With PBEsol, we obtain for AlB2-type scandium diboride (at a pressure of 20 GPa) a volumetric change of -8.177 %.